DFT results

hydroxylated α-Al2O3(0001) surface with 15.3 bridging OH groups per nm², loss peak (mostly the O-H stretch of OH bonded to two Al; the lower in wavenumber of 2 such) in the infrared difference spectrum (after less before, reacting groups only, field normal to the surface, 20 cm-1 line width) of the step O-H* + Hf(OMe)4 → O-Hf(OMe)3* + MeOH, 1.4 nm² surface cell | r2SCAN+rVV10 (remark: such values missed their lab check in r2SCAN+rVV10; the product may have lower forms) | harmonic frequency: 3806 cm^-1
gas-phase reaction Si(CH3)3(N(C(CH3)(NCH3))(CH3)) → Si(CH2)(CH3)(N(C(CH3)(NCH3))(CH3)) + CH4 | optB88-vdW//PBE0-D3(BJ) (remark: not checked against measurements) | reaction enthalpy at 298 K: 156.3 kJ/mol
gaseous Rh(allyl)3 | ωB97M-V//PBE0-D3(BJ) | ground-state spin multiplicity: 1
OH-terminated β-Ga2O3(010) with 5.8 terminal and 5.8 bridging hydroxyls per nm², surface O atom (bonded to 3 Ga; 1.9 Å below the surface's top heavy atom; one of 4 alike) | PBEsol ΔSCF on r2SCAN+rVV10 geometries (remark: its lab check passed, but had no case like this) | O 1s core-electron binding energy (CEBE) relative to vacuum after calibration to a single measured line: 535.73 eV | ΔE_B(O 1s) relative to the substrate line: -0.04 eV
antimony adatom on a single layer of InSe in vacuum, with no substrate | r2SCAN+rVV10 (remark: the same atoms are lower as another defect; such values missed their lab check) | transition level ε(0/-1) measured from the VBM: 1.34 eV | transition level ε(0/-1) measured down from the CBM: 0.74 eV | CTL (0/-1) w.r.t. vacuum: -4.93 eV
gaseous Si(NMe2)3(OPh) | PBE0-D3(BJ) | d_Si-N (central atom-ligand bond): 1.708 Å | d_Si-O (central atom-ligand bond): 1.666 Å | intrinsic atomic orbital partial charge on the central silicon: 1.57 e | q_Bader(Si), central atom: 3.18 e
proton dissociation step [Co(H2PO4)(H2O)5]^2+ <=> [Co(HPO4)(H2O)5]^+ + H^+ in water, ligand, in any protonation state: phosphate | r2SCAN-D4/SMD//B3LYP-D4 with no outer waters and a literature proton hydration energy (remark: the same calculation in ωB97M-V/SMD missed its lab check; the method's mean absolute error on like measurements is 4.0 log units) | negative base-10 logarithm of the acid dissociation constant at 25 °C: -2.8
suspended 4-cation-layer-thick TiO2 membrane cut parallel to the (101) plane of anatase (I41/amd), (2×1) surface cell of 39 Å², 1 NH3 adsorbed per side | r2SCAN+rVV10 | reaction energy per NH3 taken up by the bare film (negative if exothermic): -1.200 eV